Simulation summary

We ran r2SCAN+rVV10 on the reaction C2F3O2* + H2 → CF3COOH + H* at a full inhibitor layer of CF3COOH (bound by CF3COOH + OH* → C2O2F3* + H2O; 0.7 per nm²) on methyl-functionalized amorphous SiO2 (model of SiOCH) with 2.8 Si-CH3/nm² and 1.4 OH/nm² (1.45 nm² periodic slab model) (remark: this method missed its lab check on layers' densities and losses; one patch of a glass that a learned potential made; the slab may have a lower form) and found that its activation barrier (from the adsorbed state) is 1.81 eV, its transition-state energy (relative to the separated reactants) is 1.73 eV, its reaction energy (from the separated reactants to the adsorbed products) is 0.71 eV, its reaction energy (from the separated reactants to the separated products) is 1.11 eV and its desorption energy of the gaseous product is 0.40 eV.
When the etch step (*Si)2(*SiF)SiF + HF(g) → (*Si)(*SiF)SiF2 + *SiH (HF breaking the Si-Si back bond; biaxially strained by +2%) on F/Si(100)-(2×1) with F-Si-Si-F dimers (lateral cell size: 1.23 nm²) is calculated with RPBE//r2SCAN+rVV10 (remark: r2SCAN+rVV10 missed its lab check on barriers), the activation barrier (from the adsorbed state) is 1.50 eV, the transition-state energy (relative to the separated reactants) is 1.46 eV and the reverse barrier is 1.80 eV.